How well do first-principles methods describe orthorhombic NiSe2?

Density: calculated: r²SCAN 6.43 g/cm³; r2SCAN+rVV10 6.53 g/cm³; GGA-PBEsol 6.95 g/cm³ | experiment: 6.72 g/cm³ (kullerudite, calculated from cell, X-ray); 6.73 g/cm³ (marcasite, from X-ray cell)